Calculated properties

- Cs3Sn2PbI9 (space group P-3m1): PBEsol (remark: doubtful: the cell and its end members may not have kept one structure) energy relative to the composition-weighted average of CsSnI3 and CsPbI3 in their Pm-3m forms 0.896 meV per atom